DFT results

rhombohedral Hg3SnF6 [No. 148] / r²SCAN with independent particles and HSE06's gap / electronic contribution to the relative permittivity at the independent-particle level: 4.14 / Abbe coefficient: 6.8 / spread of the absorption onset energy E_onset between polarisations: 0.06 eV / photovoltaic efficiency limit for an absorber thickness of 500 nm: 1.7 % / linear absorption coefficient at a wavelength of 589 nm: 0.00 per μm
orthorhombic ordered InSe0.5S0.5 [No. 51] / r²SCAN+rVV10 / magnetic moment: 0.00 Bohr magnetons per atom
tetragonal In2SbTe2 [No. 139] / r2SCAN meta-GGA / density: 6.70 g/cm3 / E_hull (compound itself excluded from the hull): 94 meV atom⁻¹ / atomization energy per atom: 2.67 eV atom⁻¹ / D(EF): 0.46 per eV per atom
tetragonal Na2Sr2Hg [No. 139] / DFT (PBEsol) / cell volume per atom: 36.7 Å³ per atom
orthorhombic Li2PtSe2 [No. 71] / r²SCAN+rVV10 / magnetic moment: 0.00 Bohr magnetons per atom
trigonal ZnThTeO6 [No. 149] / r2SCAN meta-GGA / ΔEf: -2.25 eV atom⁻¹
Li2MnZr2I12 [P312] / r²SCAN+rVV10 / magnetic moment: 0.00 Bohr magnetons per atom
tetragonal LiBeP [No. 129] / r²SCAN, of the electrons alone / n: 2.736 / birefringence: 0.301
tetragonal Cs2AgCuI4 [No. 115] / r²SCAN+rVV10 / static dielectric constant: 6.7
rhombohedral Sr2CuSiH2 [No. 160] / r2SCAN meta-GGA / ΔEf: -0.47 eV atom⁻¹
Ce3InN [Pm-3m] / r2SCAN meta-GGA / ΔEf: -1.00 eV atom⁻¹
Ca2BiAlO6 [R-3] / HSE06 hybrid DFT / calculated minimum vertical gap between the valence and conduction bands: 3.44 eV / density: 5.84 g/cm3 / E_hull (compound itself excluded from the hull): 55 meV atom⁻¹
rhombohedral Rb2Sn2O3 [No. 166] / r²SCAN+rVV10 / electron effective mass for density of states calculations: 0.77 m_0 / effective electron mass mn* in the direction of lowest mass: 0.40 m_0 / largest principal value of the conduction-band effective mass tensor: 0.60 m_0 / energy separation to the next conduction band at the CBM: 0.00 eV / hole DOS mass: 0.24 m_0 / effective hole mass mh* along the direction of smallest mass: 0.22 m_0
orthorhombic NaAsS2 [No. 43] / DFT (PBEsol) / high-frequency dielectric constant: 8.91 / frequency of the lowest Γ-point optical mode: -18 cm^-1 / highest phonon frequency at Γ with the non-analytical term correction: 342 cm^-1
orthorhombic CaMgAu [No. 62] / r2SCAN meta-GGA / middle principal plasma frequency normalised by the highest: 0.96
NaLiB2C2N2H6 [P-3m1] / HSE06 hybrid DFT / cell volume per atom: 11.2 Å³ per atom